DFT results

Formula	Symmetry	Theory	Result
Na2BaInF8	P2/m, monoclinic	DFT-HSE06	theoretical least direct gap 2.77 eV
silver chromium disulfide (AgCrS$_2$)	R$\bar{3}$m, #166	DFT-r2SCAN	magnetic moment 0.00 μB/atom
K3YPu2Se6	C2/m	r2SCAN+rVV10	electrons per atom (filled shells, Se 4p) 4.8; band centre from the valence band top (filled shells, Se 4p) -2.37 eV
Pt2Mo-type MoNi2	Immm	DFT-r2SCAN	reflectance (450 nm) 65 %; reflectance (550 nm) 63 %; reflectance (633 nm) 59 %; reflectance (650 nm) 59 %
CeCd3	Fm-3m	DFT-r2SCAN	mean Bader basin volume (Ce) 22.7 Å³; mean Bader basin volume (Cd) 24.9 Å³
Ba2TiIrO6	Fm-3m	DFT-HSE06	sizes of the largest moments within atomic spheres (Ir) 0.46 μB
Ta$_4$NiGa	I422, #97	DFT-r2SCAN	shear modulus 89.5 GPa; Young's modulus 236 GPa; Poisson ratio 0.32; density 14.6 g/cm³; hydrostatic bulk modulus 215 GPa; universal anisotropy index 0.14
TiNbO$_4$	Cmmm, #65	r2SCAN+U	formation energy -3.09 eV/atom